Calculated properties

Compound  Symmetry  System  Method  Remark  Result
amorphous In₂O₃  -  O atom (bonded to 4 In at 2.12 to 2.28 Å) (the lower in coupling of 2 such), no defects, quench #7  r2SCAN with semicore states  such values missed their lab check; a learned potential made the glass  NQCC C_Q for ¹⁷O 1.54 MHz
(100) germanium with a 2×1 dimer reconstruction and every dimer atom singly H-terminated  -  etch step (*Ge)2(*GeH)GeCl + HCl(g) → (*Ge)(*GeH)GeCl2 + *GeH (HCl breaking the Ge-Ge back bond), in-plane cell area of 1.28 nm²  HSE06-D3(BJ)//r2SCAN+rVV10 with a ωB97M-V cluster correction  not checked against measurements  energy change on adsorption of the intact reactant (negative if bound) -0.28 eV; product energy relative to the separated reactants 0.17 eV
gaseous GaMe(OH2)  -  name: aqua(methyl)gallium  G0W0@ωB97X-D3(BJ)//ωB97X-D3(BJ)  -  BE of occupied level 1 (levels counted from the highest, degeneracies grouped) 7.3 eV
ring species CH₂CH₂CH₂CHCHCH adsorbed on hexagonal-phase MoSi₂(101̄1) with Si as the outermost layer  -  -  r2SCAN+rVV10//rev-vdW-DF2  the same calculation in rev-vdW-DF2 missed its lab check  ΔEf [CH₄(g)/H₂(g) reference] 5.44 eV
bare Cu(111) slab  -  O atom (in CO; bonded to C; one of 2 alike) of the adsorbed product of the step W(CO)5* → W(CO)4* + CO* (earlier: W(CO)6 dissociates at its bond to CO), θ = 1.14 nm⁻²  r2SCAN+rVV10  the product may have lower forms  O-C bond distance 1.16 Å; Δz above the uppermost heavy atom of the adsorbate-free surface 2.6 Å
2H-MoS₂  -  P–Cl defect pair (P_S–Cl_S), 2H polytype, at the measured lattice, charge 0, atom: P with 3 Mo at 2.43 Å, part of the defect  r2SCAN ΔSCF  such values missed their lab check, which had only other elements  P 2p core-level shift with respect to P_S in the -1 charge state 0.47 eV; initial-state component of the P 2p XPS chemical shift, referenced to phosphorus substituting for sulfur in the -1 charge state 0.46 eV; core-hole screening contribution to the P 2p binding-energy shift with respect to substitutional P_S with charge -1 0.01 eV
hafnon (HfSiO₄)  -  Hf-site Zn (Zn_Hf), overall spin moment 0 μB when the defect charge is 0, 1 μB when it is -1, metastable arrangement when it is -1  r²SCAN  the spin is unsure; one charge is never the lowest (negative U); less sure for a partly filled level; one vibration describes it poorly; such values missed their lab check  effective phonon energy ħΩ in charge state 0, along the 0/-1 configuration coordinate 75 meV; Huang–Rhys factor S for relaxation in charge state -1 from the geometry of charge state 0 130; effective phonon energy ħΩ in charge state -1, along the 0/-1 configuration coordinate 34 meV
freestanding (111)-oriented monoclinic HfO₂ (P21/c) thin film with a thickness of 6 cation layers  -  bare, doped with 1 La for Hf and 1 interstitial H per 49 Å² cell, dopants in the middle layers  r2SCAN+rVV10  not checked against measurements  ECN_av(La) 6.6; average nearest-neighbor bond length of La 2.364 Å; average q_Bader(La) 2.15 e; shortest La–H distance 3.93 Å; mean bond-vector change far from the dopant atoms 0.03 Å
H₂O₂ + F⁻ (aq) oxidation of the Si–C bond of the SiC or SiCO cluster model Si(OH)₂F–CH₂SiH₃  -  3 additional explicit water molecules, 1 M preassociated etchant, stepwise oxidation  LC-ωPBE-D3(BJ)/SMD//B3LYP-D4  this method missed its lab check; the change with temperature is unreliable  common logarithm of the transition-state theory (TST) rate per bond per second with 1 molar pre-associated etchant at 80 °C -13.4
cubic PtAl₂  Fm3̄m  C interstitial migration, stable configuration: substitutional C on the Pt sublattice plus the ejected Pt atom  RPBE + harmonic transition-state theory on rescaled r2SCAN geometries and vibrations  not checked against measurements; the lowest interstitial has a host atom off its site, which may take a high barrier to reach; in the undisturbed crystal it would dissolve less, bind to vacancies more strongly and perhaps move faster  log10 of the diffusion coefficient in m²/s at 100 °C -24.0; log10 of the diffusion coefficient in m²/s at 400 °C -16.6; log10 of the diffusion coefficient in m²/s at 800 °C -13.1; Arrhenius activation energy Ea of diffusion at 400 °C 1.23 eV; log10 D0 (D0 in m²/s, T = 400 °C) -7.3
4L GaSe (AbbA/CaaC/AbbA/BaaB)  -  stacking order: bottom → top, anions: uppercase  rev-vdW-DF2  not checked against measurements; sensitive to the choice of valence shells  layer-layer binding energy per vdW interface 15.58 meV Å⁻²
antipolar orthorhombic Pbca ZrO₂ with a beryllium cation fraction of 3.12% and a compensating oxygen-vacancy concentration of 1.56% of O sites  -  epitaxially strained to the (111) plane of the polar phase at 0% biaxial strain, in its own lowest-energy orientation, single Zr₃₁BeO₆₃ SQS  GGA-PBEsol  not checked against measurements  shortest lattice parameter of the pseudocubic cell 5.037 Å; intermediate axis length of the pseudocubic unit cell 5.082 Å; longest pseudocubic lattice parameter 5.258 Å
reaction HCOOH* → HCO* + OH* on Ru(0001) precovered with 1.3 dmpd per nm²  -  1.59 nm² cell, dmpd: 2,4-dimethylpentadienyl  rev-vdW-DF2  -  length of the breaking C-O bond in the transition state 1.93 Å; magnitude of the imaginary vibrational wavenumber at the saddle point, slab kept rigid 297 1/cm; net QTAIM charge on the adsorbate in the transition state -0.80 e; zero-point vibrational energy correction to the forward reaction barrier -0.04 eV
lithium interstitial in amorphous W₃₉Si₂₃N₃₈  -  starting positions at the largest voids, after relaxation, mean over sites  r²SCAN  this method missed its lab check; a learned potential made the glass; the glass settled further at some sites; single hops understate the barrier to diffusion  smallest single-jump activation barrier 0.74 eV; transition-state solution energy for the easiest hop, relative to bulk lithium -0.60 eV
cubic RuAl  Pm3̄m  Br interstitial migration, Br₂ atmosphere at 1 bar, treated as a dilute solid solution with no compound precipitation  r2SCAN + harmonic transition-state theory  not checked against measurements; the small cell strains the interstitial, raising its energy; the small cell strains the saddle, raising its energy  common logarithm of the permeability coefficient in atoms per metre per second at 100 °C -87.5; common logarithm of the permeability coefficient in atoms per metre per second at 400 °C -40.7; common logarithm of the permeability coefficient in atoms per metre per second at 800 °C -19.0
4H-SiC  -  Si-site Ru (Ru_Si), 4H phase, net charge +1, total spin 1/2, h site of the Si sublattice, approximate point group C1  DD-PBE0 on HSE06 geometries  sensitive to the k-mesh  total spin-up minus spin-down population of the C atoms 0.18 electrons; total spin-up minus spin-down population of the Ru atoms 0.67 electrons; total spin-up minus spin-down population of the Si atoms 0.14 electrons
a shorted capacitor of tetragonal (P4mm) BaTiO3 (001) between Pt(001) electrodes  -  17 cation planes thick, ending in TiO2, fcc Pt strained to fit the film, abrupt single-domain model, with Al in place of all the outermost cations at its top interface, polarized toward the top interface, at the interface that the polarization points toward  r2SCAN+rVV10  not checked against measurements  interfacial O–Pt contact density (O in the film, Pt in the electrode) 12.7 per nm²; minimum distance between O in the film and Pt in the electrode 2.11 Å; avg. contact length, film O to electrode Pt 2.11 Å; interfacial Al–Pt contact density (Al in the film, Pt in the electrode) 25.4 per nm²; minimum distance between Al in the film and Pt in the electrode 2.95 Å; avg. contact length, film Al to electrode Pt 2.95 Å
aqueous-phase [Sr(C₃H₂O₄)(H₂O)₇]  -  square antiprismatic, singlet, ligand bound by 1 carboxyl O; ligand, in any protonation state: malonate  ωB97M-V/SMD//B3LYP-D4 with no outer waters  -  Sr–ligand Wiberg bond order (carboxyl O donor) 0.06; Wiberg bond index (WBI) of the Sr–water bond 0.05
the gas-phase protolysis TiCpCl3 + HCl → TiCl4 + CpH  -  -  ωB97X-D3(BJ)  -  length of the reacting Ti–C bond in the first reactant 2.32 Å; Mayer's bond order for the reacting titanium-carbon bond in the first-listed reactant 2.13; Hirshfeld atomic charge on titanium in reactant 1 0.35 e; R_H–Cl (reacting bond in reactant 2) 1.28 Å; Mayer bond order in reactant 2 of the H–Cl bond involved in the reaction 0.99
H interstitial near the m-ZrO₂(001)/a-SiO₂ interface  -  depth 6.8 Å in amorphous SiO₂ measured from interface 2, 1 O bonds in the +1 charge state, 1 Si bonds in the -1 charge state, EF at VBM(m-ZrO₂), chemical potential from isolated H₂  HSE  one site in one model; its depth differs with its charge; not checked against measurements  ΔEf, charge state +1 -2.59 eV
α-In₂Se₃-structured bilayer In₂Te₃ with cation coordination 6-4-4-6 and site sequence AcBbA BcCaB from bottom to top  -  stacking order: bottom → top, anions: uppercase  rev-vdW-DF2  not checked against measurements; a layer's own planes slip at some shifts, so it may keep its form only by symmetry  electrostatic potential of the top vacuum region relative to the bottom one -43.3 mV; frequency of the shearing vibration between rigid layers 11.1 1/cm; interlayer breathing mode frequency in the rigid-layer approximation 18.1 1/cm; interlayer electrostatic potential difference (top minus bottom, averaged over each layer's atoms) -44.5 mV
interfacial N in the Mo(110)/two-layer graphene coincidence supercell  -  one solute atom per 1.12 nm², matched at 16:22 surface cells, rotated by 6.2°, graphene strained by -0.1% and -2.6%  r2SCAN+rVV10  the same calculation in r2SCAN missed its lab check; an idealized interface, with no sites tried inside the graphene; may not be fully relaxed  Rice-Wang change in work of separation per solute atom, solute on the Mo fracture surface (negative if embrittling) -0.87 eV; change in work of separation per unit area (solute on the Mo fracture surface) -0.12 J m⁻²
Ga7AlAs8  F-43m  Y on Al's site, an ordered alloy  r2SCAN with HSE06 band edges  -  only stable charge state 0.00 e
the gas-phase abstraction Sn(CH3)4 + CH3 → Sn(CH2)(CH3)3 + CH4  -  -  PW6B95-D3(BJ)//ωB97X-D3(BJ)  the same calculation in ωB97M-V missed its lab check on activation energies  activation enthalpy at 298 K relative to the separated reactants on the doublet surface 43.7 kJ/mol